First-principles data

[r²SCAN] trigonal ScYO₃ (space group P3m1): formation energy = -3.8 eV/atom
[MACE-MPA-0 (machine-learned potential)] trigonal CrMoN₂ (space group P3̄m1): bulk modulus = 411 GPa